DFT results

Heusler ZrPd2Al, +2% biaxial strain in the (001) plane; PBEsol+SOC; N(E) within ~0.2 eV of EF 0.691 states/eV per atom; Fermi-surface average of vF 3.832 10⁵ m/s
ScCo3Al2 (P4/mmm); mBEEF; N(E) within ~0.2 eV of EF 0.391 states/eV per atom
WZrS2Se2 (P3m1); mBEEF; N(E) within ~0.2 eV of EF 0.272 states/eV per atom
PtPbBiO6 (P312), -1.2% biaxial strain in the (0001) plane; PBEsol; N(E) within ~0.2 eV of EF 0.342 states/eV per atom; elastic strain energy 2.623 meV/atom; avg. in-plane stress (+ = tension) -2.540 GPa
Sc2CS (R-3m); PBEsol; N(E) within ~0.2 eV of EF 0.076 states/eV per atom; polarization-averaged intraband plasma energy 1.830 eV; intraband plasma frequency ωp (E ∥ ab) 1.923 eV; bulk resistivity × MFP, directional mean 78.12 10⁻¹⁶ Ω m²; basal-plane ρλ 71.64 10⁻¹⁶ Ω m²
MoSi (P213), on the lattice of VSi; TPSS; N(E) within ~0.2 eV of EF 0.607 states/eV per atom
VPdSi2 (P4/mmm); PBEsol; N(E) within ~0.2 eV of EF 0.639 states/eV per atom; Fermi-surface average of vF 4.192 10⁵ m/s; polarization-averaged intraband plasma energy 5.821 eV; intraband plasma frequency ωp (E ∥ ab) 6.288 eV; free-carrier plasma energy in the c direction 4.752 eV; bulk resistivity × MFP, directional mean 7.970 10⁻¹⁶ Ω m²
HfCoNiSi3 (R3m), -0.5% biaxial strain in the (0001) plane; TM; N(E) within ~0.2 eV of EF 0.341 states/eV per atom; elastic strain energy 0.729 meV/atom; avg. in-plane stress (+ = tension) -1.366 GPa
Ga2AlN2As (P3m1), on the lattice of Ga2AlN2P; OFR2; N(E) within ~0.2 eV of EF 0.151 states/eV per atom
Mo6N (P-31m); PBEsol; N(E) within ~0.2 eV of EF 0.868 states/eV per atom; G_VRH 70.72 GPa; Young's modulus (Voigt–Reuss–Hill average) 195.7 GPa; C11 405.0 GPa; C12 232.7 GPa; C13 201.3 GPa
Ir2CuAl4 (R-3m); HSE06; N(E) within ~0.2 eV of EF 0.175 states/eV per atom; G_VRH 79.79 GPa; Young's modulus (Voigt–Reuss–Hill average) 207.3 GPa; C11 307.6 GPa; C12 138.3 GPa; C13 93.08 GPa
hexagonal diamond tin (P63/mmc), -1.5% biaxial strain in the (0001) plane; PBEsol+SOC; N(E) within ~0.2 eV of EF 0.082 states/eV per atom